DFT results

Fr3Cu2AgSb2 in #12; PET-MAD-S 1.6 (machine-learned potential); ΔEf: -0.29 eV atom⁻¹
TiWPt2Si4 in P4/mmm, neutral W vacancy, 32-atom cell, from the pure elements; MACE-MPA-0 (machine-learned potential); defect formation energy: 0.64 eV
zinc-blende CdTe, Nb dopant on a Cd site (NbCd), 6.25% Nb doping; DFT-r2SCAN (remark: doubtful: the moment doesn't fit the electron count, so bands are partly filled on this k-mesh); net magnetic moment of the simulation cell (spin only): 2.75 μ_B; max. atomic spin moment ms: 1.899 μ_B
Sc2CrF8 in #12, (110) surface plane, film 5.1 angstroms in thickness; DFT-PBEsol; E_vac − E_CBM: 4.29 eV
TiNbPd14 in #65; r²SCAN+SOC (remark: doubtful); density of states within about 0.4 eV of the Fermi energy: 0.685 states/eV per atom
NiTeO in #129; DFT-PBEsol; a-axis lattice constant: 3.770 Å; c lattice constant: 7.318 Å; density: 6.457 g/cm3; nearest-neighbor distance averaged over all atoms: 2.130 Å; average distance between each Te atom and its closest neighbour: 2.507 Å
Y6S3Te2Se4 in P1; MACE-MPA-0+D3(BJ) (machine-learned potential); V/N: 28.0 Å3/atom
Ti2NbGe6 in #21, (001) surface plane, film 6.7 angstroms in thickness; HSEsol; work function φ: 4.38 eV
KCd2F5 in #71, neutral vacancy on the Cd sublattice (VCd), 32 atoms per supercell; DFT-r2SCAN; average nearest-neighbor outward relaxation at the defect site: 0.217 Å; largest atomic shift in the host crystal: 0.439 Å
La5GdPtMg2 in #38; DFT-PBEsol; V/N: 29.8 Å3/atom
SrCa2Te3 in #164; DFT-PBEsol; bulk modulus K: 39 GPa
Cd2Zn4S2TeSe3 in #8; DFT-r2SCAN; reciprocal of the direction-averaged inverse hole effective mass: 0.299 m_0; formation energy referenced to the P3m1 phases of CdZn2STe2 and CdZn2SSe2: 5.504 meV atom⁻¹
Fe4Pt3Pd2 in C2/m, (100) surface, 8.0 Å film; BEEF-vdW; work function φ: 4.79 eV
LaIr2GaGe in P4/nmm, (100) surface, 6.3 Å film; DFT-r2SCAN; density of states within about 0.2 eV of the Fermi energy: 0.514 states/eV per atom
CdSnBi2 in #122, neutral vacancy on the Cd sublattice (VCd), 32 atoms per supercell; DFT-HSE06 (remark: doubtful); density of states within about 0.4 eV of the Fermi energy: 0.319 states/eV per atom
PtCu5Ni in #1; EAM (force field); bulk modulus K: 157 GPa
AuBi2As in #160, Ge dopant on an As site (GeAs), substitution level 1/7; vdW-DF-C09; density of states within about 0.4 eV of the Fermi energy: 0.443 states/eV per atom
NbW2Mo in Fm-3m; DFT (LDA); bulk modulus K: 294 GPa
BaMgAg in P4/nmm; DFT-HSE06; density of states within about 0.4 eV of the Fermi energy: 0.637 states/eV per atom
Nb2W2S5Te3 in #156; HSE06+D3(BJ); density of states within about 0.4 eV of the Fermi energy: 0.375 states/eV per atom
Y4Ru3Ni in #139, (100) surface plane, film 9.5 angstroms in thickness; HISS; work function φ: 3.49 eV
TiSnPtS6 in #146; DFT (LDA) (remark: doubtful: it includes the strain energy of another functional's geometry); ΔEf: -0.75 eV atom⁻¹
SrNi3Al2 in #191; DFT-PBEsol; density of states within about 0.4 eV of the Fermi energy: 0.449 states/eV per atom
FrMnBr3 in #194, neutral Mn self-interstitial (Mn_i), 30 atoms per supercell; DFT-r2SCAN (remark: not the ground state); net magnetic moment of the simulation cell (spin only): 33 μ_B; max. atomic spin moment ms: 4.572 μ_B
IrGe4 in P3121, Mo substituting for Ir, 1 in 6; DFT-r2SCAN; substitution energy E_sub: 2.18 eV
WIrRhAl in #139; DFT (LDA); density of states within about 0.4 eV of the Fermi energy: 0.322 states/eV per atom; formation energy referenced to the P4/mmm phases of WRh2Al and WIr2Al: -8.298 meV atom⁻¹
CsNa2H2F in #71, (010) surface plane, film 11.5 angstroms in thickness; DFT-r2SCAN; surface energy: 0.25 J/m2
La6ZnIn5 in #65, (100) surface plane, film 8.2 angstroms in thickness; DFT-HSE06; calculated bandgap: 0.00 eV
Mg4LaGa3 in #123, neutral vacancy on the Ga sublattice (VGa) (8-fold site), 32-atom supercell, referenced to the pure elements; PET-OMAD-S (machine-learned potential); defect formation energy: 1.07 eV
NaCaP in #216, (110) surface plane, film 14.2 angstroms in thickness; sX-LDA; E_vac − E_CBM: 2.73 eV
Ba2Sr2Zn, thin film exposing the (001) face, film thickness ~13 Å, plane indexed on the ordered lattice; HSE12s; density of states within about 0.2 eV of the Fermi energy: 1.094 states/eV per atom
BaPbNb2O6 in #123; DFT-PBEsol; V/N: 13.3 Å3/atom